First-principles data

compound; theory; remark; ΔE_elec of reaction [eV]; Δ_rG at 200 °C, p_i = 1 bar for every gas [eV]; Δ_rG at 300 °C, p_i = 1 bar for every gas [eV]; Δ_rG at 400 °C, p_i = 1 bar for every gas [eV]
RuCl4(g) + 2/3 B2H6(g) → Ru(s) + 4/3 BCl3(g) + 2 H2(g); rev-vdW-DF2; this method missed its lab check, putting depositions too far uphill; -3.78; -4.81; -4.98; -5.14
reaction Mo((CH3)3CN)2(N(CH3)2)2(g) + 3 H2(g) → Mo(s) + 4 HCN(g) + 8 CH4(g); optB88-vdW//rev-vdW-DF2; this method missed its lab check, putting depositions too far uphill; 2.26; -3.94; -5.15; -6.35